Simulation summary

## amorphous InGaZnO4 (cooled at 270 K/ps), Ga atom (bonded to 5 O; 4.00 Å from the defect) at interstitial H (charge +1; as a hydroxyl; nearest metals Zn at 2.5 Å, Ga at 2.6 Å, In at 2.6 Å, Zn at 2.9 Å and In at 3.1 Å)
r2SCAN results
remark: such values missed their lab check; a learned potential made the glass; the sign means little, as η is near 1
⁷¹Ga quadrupole coupling C_Q (eQV_zz/h): -15.7 MHz
asymmetry ηQ of the quadrupole coupling tensor: 0.96